Computed values

## tetragonal Pb2TiSnO6 (P4mm, #99), ε_[110] = +1%, uniaxial
LDA results
remark: doubtful: it relaxed to a cell whose proportions differ from the given one's by over 8%
strain energy per atom: 0.520 meV atom⁻¹
uniaxial stress σ (positive in tension): 1.481 GPa

## monoclinic Co2PtNi (C2/m, #12), +1.2% biaxial strain parallel to (001)
EAM (force field) results
strain energy per atom: 1.851 meV atom⁻¹
average in-plane stress (tensile positive): 2.061 GPa

## cubic ordered PbHf0.5Ti0.5O3 (Fm-3m, #225), ε_[110] = +1.2%, uniaxial
SevenNet-0 (machine-learned potential) results
strain energy per atom: 0.876 meV atom⁻¹
uniaxial stress σ (positive in tension): 1.826 GPa

## orthorhombic tridymite (SiO2) (C222_1, #20), +4.5% strain along [010], no Poisson relaxation
non-SCC DFTB (tight binding) results
strain energy per atom: 8.656 meV atom⁻¹
uniaxial stress σ (positive in tension): 4.665 GPa

## tetragonal Ge2SiN4 (I-42d, #122), under biaxial strain of +2% in the (001) plane, other dimensions fixed
MACE-MPA-0 (machine-learned potential) results
strain energy per atom: 11.89 meV atom⁻¹
average in-plane stress (tensile positive): 8.254 GPa

## SiGe (Pm), +1.6% uniaxial strain along [010], other dimensions held
GFN1-xTB (tight binding) results
strain energy per atom: 2.406 meV atom⁻¹
uniaxial stress σ (positive in tension): 2.037 GPa

## tetragonal Sr2ZnN2 (I4/mmm, #139), under biaxial strain of +2% in the (100) plane, other dimensions fixed
PBEsol results
strain energy per atom: 8.418 meV atom⁻¹
average in-plane stress (tensile positive): 3.580 GPa

## Li2FeTe2 (P-4m2), +1% biaxial strain in the (001) plane
SevenNet-l3i5 (machine-learned potential) results
remark: not the ground state
strain energy per atom: 0.586 meV atom⁻¹
average in-plane stress (tensile positive): 0.368 GPa

## cubic BaTiO3 (Pm-3m, #221), +1% strain along [110], no Poisson relaxation
PET-OMAD-S (machine-learned potential) results
strain energy per atom: 1.250 meV atom⁻¹
uniaxial stress σ (positive in tension): 3.143 GPa

## hexagonal ZnTiO3, -1.2% biaxial strain parallel to (11-20)
MACE-MPA-0 (machine-learned potential) results
strain energy per atom: 2.640 meV atom⁻¹
average in-plane stress (tensile positive): -3.339 GPa

## trigonal Zn3S2Te (P3m1, #156), +2% biaxial strain parallel to (0001)
Stillinger-Weber (force field) results
strain energy per atom: 11.31 meV atom⁻¹
average in-plane stress (tensile positive): 3.808 GPa

## hexagonal LiZnSb (P6_3mc, #186), ε_[010] = +1.2%, uniaxial
PET-OMat-S (machine-learned potential) results
strain energy per atom: 0.496 meV atom⁻¹
uniaxial stress σ (positive in tension): 0.646 GPa